Simulation summary

1. IrSBr in #59: r2SCAN+rVV10 mass density 7.67 g cm⁻³, formation energy ΔEcp relative to the most competing phases 25 meV/atom, cohesive energy 4.49 eV per atom
2. KZnScTe3 in #63: r2SCAN net magnetization 0.00 Bohr magnetons per atom
3. rubidium tetrafluoroaluminate in #127: r2SCAN formation energy from the elements -3.67 eV per atom
4. Re11Pd2Al7 in #123: PBE formation energy from the elements -0.32 eV per atom
5. cadmium metagermanate in #15: PBE calculated bandgap energy 1.50 eV
6. KNa4BiO5 in #12: HSE06 calculated bandgap energy 2.33 eV
7. Cs2LiFe(CN)6 in #225: r2SCAN maximum local magnetic moment 0.86 Bohr magnetons, magnetisation μ0M 0.04 T, magnetic energy difference ΔE = E_other − EFM (lowest-energy other order) 0.0 meV per magnetic atom
8. rubidium tetrachloroferrate(III) in #4: r2SCAN+U+rVV10 (remark: the magnetic order is undecided) maximum local magnetic moment 3.89 Bohr magnetons, magnetisation μ0M 0.00 T, magnetic energy difference ΔE = E_other − EFM (lowest-energy other order) 0.0 meV per magnetic atom
9. KTl2MoF6 in #225: r2SCAN formation energy from the elements -2.44 eV per atom
10. lithium borocarbide in #194: AFQMC on cohesion (against r2SCAN) cohesive energy correction ΔE_coh from AFQMC -0.09 eV per atom
11. KFe2S3 in #63: PBE formation energy from the elements -0.76 eV per atom
12. SrTiN2 in #129: PBE mass density 4.62 g cm⁻³, formation energy ΔEcp relative to the most competing phases -142 meV/atom, cohesive energy 5.72 eV per atom